Relaxed structures from a DFT study of interstitial Si near the interface of Si4O5N2 on Si(001)

They can include metastable forms and reference structures, such as a clean host or a free molecule. Learned potentials proposed many of the starting structures, and made any amorphous part.

A periodic cell (H12N44O108Si309), relaxed in HSE06:
473
Lattice="11.5491 11.5491 0 -11.5491 11.5491 0 -0.5436 -0.5228 28.8671" pbc="T T T"
O -0.638 7.308 0.15
O -0.657 18.849 0.163
O -11.159 11.347 0.321
O -8.248 11.316 0.359
O 3.293 11.311 0.356
O 0.388 11.355 0.365
Si 10.297 11.416 0.513
Si -2.252 3.832 0.567
O 5.146 6.037 0.611
Si -6.608 11.252 0.647
Si 4.936 11.253 0.631
Si -1.25 11.369 0.601
Si -2.264 15.376 0.568
O 5.147 17.58 0.62
Si 2.166 3.583 0.683
Si -6.97 7.543 0.68
Si 4.567 7.545 0.67
Si -6.393 14.85 0.849
Si 5.183 14.843 0.836
Si 2.23 15.141 0.759
Si -2.073 7.449 0.999
Si -2.092 19.002 1.009
Si 2.273 7.584 1.053
Si -9.71 11.351 1.14
Si 2.284 19.134 1.059
Si 1.846 11.354 1.163
O -5.972 8.078 1.849
O 5.586 8.088 1.817
Si -1.974 13.331 1.834
Si 9.575 13.335 1.821
Si -1.978 9.546 2.034
Si 9.561 9.578 1.978
Si 1.792 5.53 2.062
Si -6.061 13.014 2.14
Si 5.491 13.009 2.134
Si -6.076 16.797 2.05
Si 5.477 16.789 2.057
Si 1.832 17.092 2.105
Si -2.161 5.513 2.221
Si -9.71 13.378 2.244
Si -2.15 17.059 2.222
Si -6.001 9.664 2.305
Si 5.549 9.668 2.288
Si 1.869 13.372 2.283
Si 1.825 9.419 2.412
Si 1.823 20.976 2.403
Si -3.954 13.265 3.266
Si 7.595 13.261 3.259
Si -0.187 1.85 3.423
Si -4.141 5.597 3.421
Si -0.148 5.552 3.445
Si -3.925 9.639 3.42
Si 7.628 9.647 3.397
Si -0.178 13.399 3.433
Si -4.138 17.142 3.416
Si -0.137 17.103 3.45
Si 3.66 5.558 3.522
Si -0.204 20.996 3.53
Si -0.187 9.431 3.563
Si -7.844 13.267 3.636
Si 3.685 17.117 3.554
Si 3.712 9.553 3.748
Si 3.73 13.257 3.66
Si -7.846 9.562 3.753
Si -4.032 7.596 4.718
Si 7.523 7.598 4.703
Si -4.029 15.187 4.732
Si 7.519 15.187 4.729
Si -0.17 7.475 4.844
Si -0.16 11.436 4.804
Si 11.38 11.441 4.792
Si -3.944 11.484 4.825
Si 7.604 11.477 4.819
Si -0.178 19.041 4.827
Si -0.155 3.691 4.866
Si 3.724 7.504 4.885
Si -7.827 15.226 4.919
Si -0.156 15.241 4.872
Si 3.728 15.223 4.932
Si 3.725 19.068 4.901
Si -7.887 11.445 5.059
Si 3.676 11.428 5.068
Si -2.123 7.516 6.147
Si -2.124 19.071 6.143
Si -2.117 3.683 6.161
Si 1.77 3.67 6.233
Si 1.767 7.511 6.199
Si 5.673 7.538 6.183
Si -5.88 7.55 6.197
Si -5.865 11.426 6.218
Si -2.049 11.434 6.199
Si 5.692 11.407 6.228
Si 9.496 11.432 6.195
Si -5.876 15.205 6.207
Si -2.117 15.237 6.168
Si 1.768 15.216 6.236
Si 5.676 15.205 6.214
Si 1.755 19.075 6.194
Si -9.862 11.427 6.255
Si 1.702 11.413 6.265
Si -5.872 5.61 7.542
Si -2.104 5.607 7.538
Si 1.757 9.449 7.544
Si -5.891 9.484 7.543
Si -2.073 9.466 7.509
Si 5.662 9.46 7.549
Si -5.859 17.152 7.54
Si -2.106 17.166 7.542
Si -2.079 21.016 7.511
Si 1.737 21.018 7.536
Si 1.754 1.772 7.611
Si 1.784 5.605 7.58
Si -5.89 13.31 7.592
Si -2.066 13.331 7.574
Si 1.756 13.314 7.609
Si 5.664 13.302 7.588
Si 9.48 13.329 7.57
Si 1.765 17.16 7.57
Si -7.857 9.506 8.848
Si -3.99 5.604 8.934
Si -0.162 5.606 8.912
Si 3.75 5.595 8.897
Si -3.976 9.48 8.902
Si -0.151 9.463 8.891
Si 3.707 9.454 8.874
Si 7.573 9.472 8.914
Si -7.835 13.299 8.913
Si -3.981 13.299 8.942
Si 3.718 13.284 8.902
Si 7.568 13.29 8.942
Si -0.17 17.166 8.92
Si 3.723 17.162 8.887
Si -0.164 21.024 8.9
Si -0.156 1.765 8.95
Si -0.151 13.314 8.952
Si -3.985 17.163 8.95
Si 3.753 7.534 10.243
Si -7.852 7.59 10.191
Si -3.986 7.557 10.248
Si -0.124 7.56 10.248
Si 3.723 15.21 10.233
Si -3.994 3.663 10.268
Si -0.137 3.676 10.285
Si -11.69 11.377 10.304
Si -7.846 11.386 10.272
Si -3.987 11.377 10.309
Si -0.127 11.366 10.291
Si 3.716 11.358 10.254
Si 7.563 11.373 10.317
Si -7.82 15.211 10.265
Si -3.99 15.217 10.278
Si -0.142 15.231 10.285
Si -3.978 19.113 10.282
Si -0.146 19.123 10.263
Si -5.949 7.626 11.549
Si -2.074 3.621 11.601
Si 1.808 3.637 11.626
Si 1.828 7.494 11.59
Si -2.051 7.57 11.581
Si 1.826 11.348 11.642
Si -5.907 15.22 11.637
Si -2.074 15.175 11.616
Si 1.817 15.204 11.602
Si 5.627 15.209 11.609
Si -2.054 19.14 11.626
Si 1.806 19.133 11.593
Si 5.655 7.604 11.652
Si -9.744 11.384 11.667
Si -5.942 11.393 11.652
Si -2.046 11.367 11.652
Si 5.605 11.367 11.651
Si 9.494 11.379 11.677
Si -2.007 5.591 12.812
Si -5.964 5.676 12.808
Si -2.013 17.148 12.837
Si -5.895 17.187 12.922
Si 1.86 17.173 12.876
Si -2.07 1.746 13.047
Si 1.817 5.559 12.951
Si -2.073 9.45 13.012
Si 1.916 9.389 12.973
Si -9.711 9.469 13.043
Si -5.942 9.481 13.027
Si -5.937 13.308 13.03
Si -2.065 13.273 13.032
Si 1.804 13.283 12.998
Si 5.597 13.287 13.001
Si 5.653 9.506 13.105
Si -9.771 13.293 13.059
Si -2.069 21.031 13.069
Si -3.981 5.739 13.985
Si -0.084 17.073 14.141
Si -0.159 5.403 14.231
Si -0.046 9.277 14.205
Si -3.906 17.207 14.159
Si 3.753 5.638 14.306
Si 3.755 17.224 14.274
Si -0.157 1.701 14.442
Si -4.028 9.549 14.393
Si -4.014 13.226 14.389
Si -0.116 13.204 14.362
Si 3.704 13.343 14.41
Si 7.512 13.257 14.363
Si -7.843 13.352 14.434
Si -0.106 20.994 14.369
Si 3.753 9.433 14.52
Si -7.811 9.453 14.49
Si 7.581 9.607 14.504
Si -4.146 3.846 15.254
Si -0.069 7.327 15.496
Si -3.988 7.511 15.51
Si -3.926 15.278 15.483
Si -0.038 18.957 15.502
Si -0.095 11.122 15.563
Si 0.014 15.232 15.613
Si -3.946 19.087 15.596
Si 3.711 15.353 15.704
Si -0.204 3.608 15.834
Si 3.708 3.787 15.754
Si -7.759 7.476 15.834
Si -11.752 11.31 15.813
Si -7.854 11.432 15.803
Si 3.708 11.441 15.809
Si 3.796 7.433 15.864
Si -4.08 11.383 15.941
Si 7.606 11.528 16.044
Si -2.431 3.872 16.74
Si -2.039 7.091 16.716
Si 5.7 16.003 16.75
Si -1.973 15.538 16.758
Si -5.77 15.904 16.785
Si -1.962 18.761 16.782
Si 5.851 6.733 16.932
Si -5.721 6.803 16.898
Si 1.737 6.872 16.92
H 1.603 13.227 16.864
Si 1.76 18.434 16.904
Si -1.951 11.192 16.966
Si -9.828 11.726 17.027
Si 1.675 11.732 16.967
H -9.828 13.224 17.026
Si 1.839 15.948 17.003
Si 1.778 4.36 17.065
Si 5.553 11.528 17.299
N -2.244 5.453 17.392
Si -6.098 11.432 17.375
O -1.281 12.623 17.41
N -2.098 17.119 17.373
Si 9.639 11.518 17.478
O -3.231 2.777 17.753
O -3.548 13.378 18.139
O 1.389 7.851 18.204
O -6.369 10.038 18.241
O 5.329 10.15 18.218
O 1.413 19.329 18.242
N -1.826 7.689 18.349
O -2.082 10.309 18.336
Si -1.952 13.804 18.314
O -5.425 15.365 18.325
O 6.07 15.518 18.308
N 5.637 12.923 18.4
O -1.334 1.12 18.529
O 6.292 6.928 18.502
O -5.234 7.016 18.453
O 9.382 10.282 18.495
O 1.998 15.291 18.511
N -1.759 19.274 18.452
O 2.006 3.696 18.558
N -6.132 12.76 18.58
Si 6.912 14.157 18.574
Si -4.894 13.926 18.814
Si -1.87 6.074 18.922
Si -1.831 17.639 18.954
Si -2.201 9.027 19.321
Si 1.78 11.575 19.328
O -0.444 5.515 19.445
Si -9.796 11.463 19.37
Si 4.376 10.001 19.547
O -0.445 17.002 19.492
Si -2.228 20.54 19.465
O 3.377 8.723 19.566
Si -7.22 9.881 19.641
N 3.508 11.512 19.571
Si 1.774 8.421 19.664
O -8.205 8.603 19.704
Si 1.734 19.898 19.714
Si -4.412 7.153 19.843
N -8.13 11.347 19.77
Si 4.522 12.913 19.762
N 0.997 1.49 19.933
Si -4.435 18.607 19.892
Si -0.722 1.331 20.036
Si 1.878 3.042 20.039
N 7.73 8.676 20.026
N -3.779 8.775 19.954
N -10.485 9.957 20.023
N 1.151 10.049 20.003
Si -7.168 12.748 19.963
N 1.008 13.136 19.97
Si 1.938 14.653 20.004
N -3.076 6.013 20.109
O 7.408 13.855 20.073
N -3.064 17.494 20.117
Si -0.721 13.166 20.267
O -4.498 13.98 20.375
N 3.487 14.125 20.551
O 1.318 7.155 20.664
O -1.23 9.127 20.666
O -1.005 11.63 20.686
N -8.146 14.051 20.654
O 1.261 18.672 20.728
Si 0.414 5.75 20.804
O -6.163 9.694 20.839
O 5.349 9.766 20.817
O 7.527 11.251 20.83
O -1.287 20.622 20.833
O -1.427 2.511 20.9
O 1.276 4.327 20.945
H 6.11 6.804 20.928
H -5.415 6.942 20.891
O -4.091 11.332 20.933
O 10.575 11.567 20.931
Si 0.399 17.256 20.852
O 1.326 15.884 20.959
Si -4.561 9.788 21.082
Si 6.949 9.761 21.082
Si -0.168 10.3 21.077
Si 7.027 12.749 21.216
Si -0.163 21.752 21.206
N 5.347 12.739 21.31
N -6.367 12.588 21.537
Si -4.687 12.761 21.45
O -1.264 14.049 21.516
Si -2.563 5.686 21.712
Si -2.584 17.21 21.746
N -0.83 5.913 22.02
Si 3.868 13.196 22.05
H 2.884 12.111 22.056
N -0.85 17.397 22.059
O -2.937 4.186 22.178
H -8.915 12.202 22.213
Si -7.834 13.188 22.196
Si -2.328 2.697 22.257
O -3.058 15.757 22.286
O 7.955 13.24 22.441
O -3.478 18.301 22.541
O -3.503 6.695 22.559
O -4.243 9.263 22.592
O 7.237 9.292 22.616
O 0.435 10.488 22.587
O -3.711 13.25 22.643
Si -2.456 14.292 22.591
O -11.022 10.384 22.676
Si -4.363 7.822 23.317
Si 7.184 7.838 23.326
O 5.605 7.422 23.377
O -5.953 7.453 23.373
O -1.434 2.468 23.577
O 3.938 13.613 23.627
H 1.191 4.72 23.727
Si -0.626 6.182 23.712
Si -0.636 17.725 23.74
O -7.707 13.648 23.75
H 1.173 16.254 23.774
O -1.763 14.179 24.022
O -0.79 7.76 24.083
Si 0.907 10.959 24.097
O -0.776 19.313 24.075
Si -10.575 10.902 24.177
N 0.823 5.471 24.294
O 3.204 8.118 24.313
O 2.397 11.589 24.337
H -4.539 15.984 24.341
N 0.807 17.012 24.333
H -4.499 4.393 24.352
O -1.943 5.554 24.44
O -8.358 8.095 24.359
O -9.075 11.491 24.442
O -0.11 12.144 24.514
O -1.958 17.126 24.474
O 0.008 0.567 24.607
Si -6.873 7.528 24.702
Si 4.671 7.525 24.693
Si -1.1 1.683 24.946
N -3.762 7.763 24.92
Si 3.531 12.624 24.896
N -3.764 19.323 24.93
Si -8.021 12.603 24.997
N 0.836 9.531 25.051
Si -1.118 13.232 25.141
N 0.844 21.044 25.139
N -4.46 4.966 25.181
N -4.487 16.531 25.187
Si -3.192 6.11 25.312
Si -0.669 8.778 25.343
Si -3.217 17.667 25.335
O -6.959 6.047 25.392
O 4.562 6.049 25.393
O 4.836 11.806 25.408
Si -0.678 20.314 25.352
Si 2.155 8.541 25.495
O -1.798 9.918 25.486
O 9.751 9.92 25.456
O -6.671 11.839 25.458
Si -9.389 8.507 25.561
O 9.184 12.478 25.622
N -6.21 8.64 25.833
N 5.33 8.634 25.831
Si 1.324 5.569 25.945
O -2.287 12.461 25.937
O -0.559 2.786 25.986
Si -4.531 8.844 26.043
N 7.231 10.571 26.035
Si 1.306 17.102 25.984
Si 7.01 8.85 26.05
N -4.303 10.567 26.061
O 3.021 13.541 26.127
O -0.35 14.245 26.115
Si -5.829 5.163 26.183
O 1.768 7.109 26.161
O -8.554 13.5 26.228
Si -5.855 16.719 26.19
O 1.766 18.63 26.224
Si 8.864 11.025 26.263
O 2.449 4.489 26.391
Si -2.672 10.964 26.38
O 2.44 16.035 26.428
O 2.905 9.403 26.625
Si 5.869 11.476 26.639
O -0.654 7.939 26.72
O -8.627 9.371 26.681
Si -5.648 11.481 26.683
O -0.695 19.461 26.718
N -6.487 15.247 26.821
N 5.076 15.248 26.813
N -2.686 6.196 26.93
N -0.016 5.273 26.992
Si 3.384 14.861 27.031
N -0.034 16.806 27.03
N -2.719 17.734 26.954
Si -8.181 14.869 27.051
Si -7.128 9.109 27.194
Si 4.389 9.117 27.171
Si -0.415 3.635 27.346
O -5.104 12.862 27.332
O 6.417 12.859 27.277
O -5.254 6.033 27.438
Si -1.096 6.538 27.414
Si -0.393 15.174 27.426
O -5.287 17.605 27.438
Si -1.126 18.068 27.43
O -4.133 8.387 27.555
O 7.409 8.401 27.565
Si -3.926 6.812 27.947
N -6.478 10.542 27.901
N 5.049 10.548 27.875
O 9.204 11.012 27.854
Si 6.051 14.309 27.932
O -2.392 10.817 27.966
Si -5.517 14.314 27.956
Si -3.954 18.369 27.963
O 0.69 2.872 28.231
O -7.195 7.899 28.245
O 4.294 7.914 28.229
O -1.765 15.117 28.233
O -1.692 3.616 28.3
O 0.641 14.46 28.413
O -4.133 3.406 28.5
H 1.22 7.286 28.557
O -4.183 14.99 28.564
H 1.206 18.809 28.571
N 3.174 14.549 28.746
N -8.394 14.583 28.764

A periodic cell (H12N44O108Si309, charge -1, net moment 1 μB), relaxed in HSE06:
473
Lattice="11.5491 11.5491 0 -11.5491 11.5491 0 -0.5436 -0.5228 28.8671" pbc="T T T"
O -0.642 7.242 0.149
O -0.659 18.834 0.17
O -11.158 11.346 0.324
O -8.248 11.315 0.359
O 3.289 11.313 0.362
O 0.377 11.354 0.383
Si -2.244 3.813 0.55
Si 10.298 11.413 0.518
Si -2.259 15.361 0.547
O 5.15 6.035 0.618
Si -6.607 11.248 0.644
Si 4.933 11.248 0.641
O 5.143 17.575 0.621
Si 2.169 3.575 0.68
Si -6.97 7.54 0.677
Si 4.57 7.541 0.685
Si -1.257 11.325 0.663
Si -6.394 14.845 0.839
Si 5.182 14.833 0.843
Si 2.237 15.144 0.782
Si -2.076 7.43 0.993
Si -2.097 18.994 1.012
Si 2.273 7.587 1.053
Si -9.708 11.352 1.145
Si 2.286 19.138 1.068
Si 1.843 11.356 1.174
O -5.968 8.078 1.841
Si -1.978 13.326 1.835
Si 9.573 13.331 1.825
O 5.565 8.08 1.854
Si 9.558 9.573 1.977
Si 1.794 5.53 2.059
Si -1.969 9.512 2.075
Si -6.065 13.014 2.139
Si 5.489 13.004 2.147
Si -6.078 16.788 2.055
Si 5.475 16.786 2.059
Si 1.838 17.098 2.119
Si -2.157 5.497 2.212
Si -9.708 13.38 2.249
Si -2.149 17.045 2.214
Si -5.999 9.662 2.303
Si 5.541 9.668 2.305
Si 1.87 13.373 2.299
Si 1.825 9.42 2.421
Si 1.823 20.979 2.41
Si -3.959 13.275 3.268
Si 7.593 13.266 3.266
Si -0.189 1.857 3.425
Si -4.139 5.593 3.418
Si -0.148 5.557 3.444
Si -3.93 9.635 3.433
Si 7.626 9.65 3.4
Si -0.185 13.407 3.437
Si -4.137 17.141 3.415
Si 3.657 5.563 3.526
Si -0.141 17.107 3.452
Si -0.208 21 3.532
Si -0.179 9.424 3.591
Si -7.844 13.275 3.641
Si 3.691 17.126 3.566
Si 3.729 13.264 3.675
Si -7.843 9.569 3.756
Si 3.705 9.564 3.764
Si -4.035 7.593 4.723
Si 7.517 7.601 4.704
Si -4.039 15.197 4.742
Si 7.514 15.192 4.737
Si -0.171 11.447 4.809
Si 11.371 11.447 4.791
Si -3.948 11.492 4.824
Si 7.599 11.482 4.823
Si -0.184 19.047 4.83
Si -0.163 3.7 4.87
Si -0.172 7.471 4.861
Si 3.715 7.511 4.893
Si -7.837 15.235 4.926
Si 3.726 15.233 4.944
Si -0.162 15.25 4.879
Si 3.727 19.078 4.909
Si 3.667 11.439 5.084
Si -7.889 11.453 5.062
Si -2.132 19.084 6.145
Si -2.124 3.699 6.169
Si 1.757 3.686 6.239
Si -2.13 7.528 6.159
Si 1.761 7.523 6.213
Si -5.88 7.562 6.206
Si 5.664 7.553 6.188
Si -5.866 11.445 6.219
Si -2.059 11.449 6.205
Si 5.687 11.421 6.233
Si 9.489 11.446 6.198
Si -5.889 15.228 6.218
Si 1.761 15.232 6.243
Si 5.674 15.22 6.227
Si -2.126 15.252 6.174
Si 1.752 19.087 6.197
Si -9.87 11.437 6.251
Si 1.685 11.436 6.269
Si -5.889 9.506 7.543
Si -2.086 9.484 7.518
Si 1.731 9.475 7.544
Si 9.458 9.483 7.512
Si -2.119 17.182 7.546
Si 1.729 21.033 7.536
Si 1.735 1.782 7.606
Si -5.872 5.626 7.555
Si -2.115 5.624 7.552
Si 1.765 5.621 7.592
Si 5.646 9.478 7.555
Si -5.9 13.329 7.595
Si -2.078 13.348 7.58
Si 1.743 13.334 7.619
Si 5.658 13.313 7.595
Si 9.468 13.344 7.576
Si -5.882 17.177 7.555
Si 1.762 17.177 7.577
Si -7.858 9.534 8.837
Si -0.178 5.635 8.927
Si 3.719 5.634 8.914
Si -3.985 9.503 8.916
Si -0.17 9.494 8.902
Si 3.677 9.497 8.866
Si 7.559 9.493 8.916
Si -7.854 13.319 8.899
Si -3.993 13.324 8.949
Si 3.71 13.302 8.903
Si -0.178 17.188 8.917
Si 3.724 17.182 8.893
Si -0.175 21.042 8.896
Si -0.169 1.786 8.953
Si -3.995 5.631 8.956
Si -0.165 13.34 8.96
Si 7.558 13.312 8.952
Si -4.002 17.188 8.951
Si -7.838 7.624 10.178
Si 3.683 7.598 10.244
Si -7.853 15.23 10.248
Si 3.728 15.224 10.232
Si -4.005 3.686 10.282
Si -0.156 3.7 10.29
Si -3.99 7.588 10.274
Si -0.154 7.595 10.264
Si 7.545 7.589 10.282
Si -11.705 11.396 10.301
Si -7.857 11.413 10.265
Si -4 11.405 10.32
Si -0.147 11.399 10.306
Si 3.694 11.389 10.268
Si 7.547 11.394 10.324
Si -4.008 15.247 10.28
Si -0.152 15.26 10.288
Si -0.155 19.143 10.256
Si -2.087 3.652 11.61
Si 1.787 3.677 11.622
Si -2.062 7.619 11.616
Si 1.771 7.568 11.63
Si -5.953 7.654 11.567
Si 5.594 7.661 11.605
Si -5.946 15.241 11.604
Si -2.086 15.221 11.61
Si 1.819 15.231 11.584
Si 5.62 15.228 11.623
Si -2.07 19.159 11.612
Si 1.818 19.171 11.553
Si -9.756 11.413 11.653
Si -5.959 11.423 11.654
Si -2.065 11.409 11.671
Si 1.801 11.394 11.661
Si 5.587 11.396 11.659
Si 9.481 11.4 11.677
Si -2.029 5.625 12.823
Si -5.979 5.696 12.82
Si 5.538 5.687 12.825
Si -2.04 17.184 12.844
Si 1.901 17.214 12.819
Si 1.772 5.606 12.944
Si -2.084 1.769 13.046
Si 1.757 1.777 13.043
Si -9.707 9.49 13.014
Si -5.944 9.519 13.042
Si 1.836 9.471 13.044
Si -5.957 13.347 13.02
Si -2.088 13.33 13.032
Si 1.793 13.335 13.01
Si 5.596 13.307 13.027
Si -2.086 9.509 13.057
Si 5.613 9.528 13.098
Si 9.468 9.493 13.056
Si -4.002 5.761 13.985
Si -0.033 17.143 14.046
Si -4.044 17.274 14.006
Si -0.182 5.465 14.226
Si 3.699 5.686 14.28
Si 3.742 17.24 14.279
Si -0.099 21.016 14.329
Si -0.173 1.743 14.431
Si -0.113 9.443 14.35
Si -4.034 9.615 14.426
Si -4.036 13.308 14.384
Si -0.139 13.323 14.361
Si 7.522 13.263 14.391
Si -7.868 13.377 14.411
Si 3.692 13.377 14.422
Si -7.824 9.461 14.479
Si 3.715 9.466 14.528
Si 7.555 9.599 14.473
Si -4.153 3.866 15.268
Si -4.064 15.416 15.38
Si -0.081 7.393 15.499
Si -4.016 7.547 15.495
Si -0.016 18.982 15.45
Si -3.998 19.064 15.516
Si -0.018 15.357 15.563
Si 3.636 3.822 15.707
Si -0.157 11.367 15.714
Si 3.687 15.377 15.723
Si -0.232 3.656 15.82
Si -7.773 7.486 15.839
Si -11.741 11.325 15.76
Si -7.86 11.447 15.769
Si 3.697 11.472 15.817
Si 3.764 7.464 15.863
Si -4.06 11.485 15.962
Si 7.613 11.466 16.033
Si -2.07 16.149 16.326
Si -1.99 18.524 16.545
Si -2.058 7.149 16.674
Si -5.887 15.977 16.734
Si -2.435 3.926 16.751
Si 5.693 16.009 16.761
Si -5.727 6.815 16.891
Si 5.827 6.764 16.905
Si 1.714 6.877 16.919
Si 1.74 18.416 16.887
Si -9.828 11.707 17.002
Si 1.706 11.796 17.047
H -9.835 13.204 17.042
H 1.688 13.294 17.019
Si 1.803 15.944 17.029
Si 1.732 4.364 17.052
Si -1.983 11.631 17.146
Si -6.105 11.479 17.338
Si 5.568 11.509 17.274
N -2.242 5.521 17.381
Si 9.664 11.275 17.422
O -3.182 2.813 17.785
O -3.775 13.68 17.85
N -2.094 15.693 18.016
Si -2.18 13.953 18.124
O 1.401 7.838 18.229
O 9.623 9.835 18.213
O -6.337 10.075 18.205
O 5.346 10.112 18.166
O 1.376 19.279 18.244
N -1.826 7.795 18.291
O -5.677 15.471 18.315
O 6.075 15.492 18.31
N -1.941 18.703 18.292
O -5.231 7.05 18.444
O -1.982 10.53 18.411
N 5.677 12.889 18.393
O 1.926 3.64 18.531
O 6.316 6.846 18.479
N -6.206 12.809 18.533
O 1.969 15.256 18.538
O -1.456 0.84 18.571
Si 6.944 14.145 18.57
Si -5.049 14.059 18.742
Si -1.845 6.178 18.89
Si -1.883 17.102 18.981
Si -2.157 9.145 19.275
Si -9.794 11.401 19.339
Si -2.125 20.155 19.266
O -0.429 5.598 19.419
Si 1.835 11.531 19.402
Si 4.441 9.94 19.524
O -0.374 16.937 19.549
O -8.151 8.563 19.614
O 3.431 8.669 19.565
Si -7.196 9.87 19.59
N 3.568 11.45 19.589
O -1.639 13.659 19.608
Si 1.828 8.378 19.684
N -8.129 11.316 19.745
Si 1.792 19.836 19.692
Si -4.37 7.228 19.803
Si 4.573 12.862 19.76
N 0.936 1.392 19.902
N 7.841 8.547 19.927
N -3.744 8.855 19.881
Si -7.206 12.741 19.929
Si -4.386 18.489 19.86
Si -0.773 1.14 20.031
Si 1.798 2.977 20.009
N -10.422 9.886 19.998
Si 1.983 14.626 20.041
N -3.042 6.09 20.085
N 1.219 9.999 20.065
N 1.08 13.081 20.099
O 7.42 13.817 20.072
N -3.077 17.327 20.189
O -4.528 14.014 20.268
N 3.548 14.081 20.549
O -1.184 9.082 20.634
Si -0.561 13.069 20.639
N -8.223 14.004 20.637
O -1.141 20.346 20.611
O 1.373 7.113 20.689
O 5.473 9.667 20.735
O 1.358 18.62 20.741
Si 0.417 5.739 20.794
O -6.154 9.69 20.804
O 7.596 11.193 20.751
O -1.444 2.342 20.886
O 1.206 4.271 20.916
H 6.154 6.78 20.912
H -5.352 7.05 20.876
O -4.104 11.354 20.851
O 10.546 11.359 20.919
O -0.92 11.538 20.91
Si 0.458 17.227 20.887
Si 7.081 9.668 20.975
Si -4.552 9.812 21.034
O 1.401 15.853 21.02
Si -0.145 21.564 21.132
Si -0.095 10.185 21.155
Si 7.064 12.674 21.186
N 5.389 12.657 21.31
Si -4.676 12.797 21.352
N -6.361 12.624 21.483
Si -2.556 5.683 21.676
Si -2.545 17.126 21.796
N -0.827 5.916 22.009
Si 3.915 13.139 22.048
O -0.967 13.884 21.98
O -2.898 4.15 22.072
H 2.93 12.054 22.064
N -0.806 17.376 22.086
Si -2.331 2.648 22.224
H -8.869 12.105 22.189
Si -7.843 13.149 22.168
O -2.917 15.652 22.341
O 7.962 13.182 22.431
O -4.224 9.242 22.532
O 7.361 9.206 22.518
O -3.666 13.211 22.541
O -3.521 6.64 22.56
O -11.029 10.218 22.63
O -3.477 18.186 22.594
O 0.518 10.336 22.664
Si -2.381 14.192 22.735
Si -4.366 7.81 23.278
Si 7.215 7.799 23.305
O -5.962 7.462 23.352
O 5.617 7.46 23.368
O -1.453 2.479 23.566
O 3.965 13.572 23.623
H 1.183 4.694 23.715
Si -0.626 6.166 23.704
O -7.73 13.604 23.726
H 1.245 16.292 23.776
Si -0.611 17.707 23.761
O -0.773 7.74 24.106
Si -10.588 10.831 24.107
O -0.787 19.294 24.087
Si 0.913 10.914 24.154
H -4.519 4.387 24.334
N 0.821 5.448 24.282
O 3.207 8.114 24.334
O -1.997 14.056 24.276
O -1.947 5.534 24.422
O -8.365 8.08 24.359
O -9.099 11.45 24.412
O 2.388 11.58 24.376
H -4.497 15.928 24.367
N 0.836 17.01 24.357
O -0.024 0.509 24.47
O -0.148 12.088 24.519
O -1.923 17.095 24.505
Si -6.874 7.522 24.689
Si 4.686 7.53 24.689
Si -1.084 1.645 24.899
N -3.77 7.752 24.889
Si 3.539 12.61 24.906
N -3.752 19.308 24.921
Si -8.036 12.557 24.974
N 0.842 9.507 25.136
N 0.84 21.022 25.138
N -4.463 4.95 25.169
N -4.473 16.517 25.185
Si -3.198 6.098 25.288
Si -1.11 13.158 25.26
Si -3.2 17.65 25.333
O -6.952 6.038 25.376
O 4.581 6.046 25.373
Si -0.658 8.737 25.385
O -6.679 11.798 25.438
O 4.839 11.788 25.424
Si -0.679 20.294 25.364
Si 2.165 8.506 25.535
O -1.805 9.855 25.547
O 9.75 9.897 25.472
Si -9.388 8.497 25.568
O 9.207 12.456 25.606
N -6.213 8.636 25.819
N 5.345 8.629 25.835
Si 1.32 5.53 25.933
O -0.492 2.709 25.957
Si -4.532 8.831 26.019
Si 7.026 8.84 26.041
N 7.239 10.564 26.036
Si 1.321 17.099 26.007
N -4.291 10.557 26.065
O 3.031 13.54 26.127
O -0.268 14.216 26.125
Si -5.829 5.151 26.176
O 1.783 7.06 26.172
O -2.154 12.374 26.199
O -8.545 13.462 26.213
Si -5.847 16.708 26.179
Si 8.872 11.017 26.266
O 1.784 18.625 26.254
O 2.446 4.447 26.362
Si -2.661 10.88 26.482
O 2.452 16.033 26.451
O -0.63 7.881 26.747
O -8.622 9.373 26.675
O 2.921 9.359 26.666
Si -5.649 11.466 26.669
Si 5.878 11.465 26.65
O -0.683 19.445 26.731
N -6.486 15.236 26.805
N 5.079 15.238 26.815
N -2.691 6.177 26.91
N -0.022 5.217 26.974
Si -8.178 14.838 27.031
Si 3.391 14.852 27.043
N -0.026 16.794 27.04
N -2.714 17.724 26.956
Si -7.125 9.102 27.188
Si 4.417 9.1 27.189
Si -0.41 3.573 27.318
O -5.113 12.855 27.308
O 6.427 12.852 27.283
O -5.256 6.018 27.431
Si -1.099 6.479 27.413
Si -0.378 15.158 27.43
O -5.283 17.594 27.428
Si -1.123 18.052 27.438
O -4.139 8.365 27.528
O 7.421 8.39 27.557
Si -3.925 6.797 27.932
N -6.476 10.535 27.897
N 5.061 10.54 27.889
O 9.207 11.018 27.857
Si -5.52 14.304 27.944
Si 6.05 14.3 27.939
Si -3.952 18.359 27.959
O -2.456 10.639 28.063
O 0.681 2.839 28.242
O -1.716 3.542 28.234
O -7.193 7.888 28.234
O 4.346 7.9 28.25
O -1.776 15.091 28.193
O -4.146 3.411 28.516
O 0.626 14.463 28.458
H 1.21 7.294 28.561
O -4.186 14.976 28.555
H 1.201 18.811 28.582
N -8.395 14.572 28.748
N 3.172 14.538 28.753
